| Formula | Symmetry | System | Functional | Remark | Result |
|---|---|---|---|---|---|
| HfTiWAl2Ga | No. 8 | superlattice with 1/1 periodicity | DFT (PBEsol) | - | polycrystalline shear wave velocity 3.224 km s⁻¹; Debye temperature from elastic constants 418.9 K |
| BaGa3Al | No. 107 | - | optB88-vdW | - | density of states within about 0.4 eV of the Fermi energy 0.299 states/eV per atom |
| CsKAgF5 | No. 47 | superlattice with 1/1 periodicity | DFT-LDA | doubtful: it includes the strain energy of another functional's geometry | heat of formation -2.20 eV/atom |
| RbCsKCu3P2 | No. 166 | superlattice with 2/2 periodicity | PET-OMat-S+D3(BJ) (machine-learned potential) | - | heat of formation -0.25 eV/atom |
| CdY3Al2 | No. 123 | - | hybrid DFT (HSE06) | - | volume per atom 24.3 Å^3/atom |
| MgSnSi2O6 | - | two-dimensional (2D) nanosheet, two monolayers in the same orientation, tin above silicon | rev-vdW-DF2 | doubtful | electron affinity 1.58 eV |
| Ag4InGa | No. 38 | superlattice with 1/1 periodicity | DFT (PBEsol) | - | heat of formation -0.05 eV/atom |
| AgCuCoSn | No. 47 | - | DFT (PBEsol) | - | volume per atom 14.5 Å^3/atom |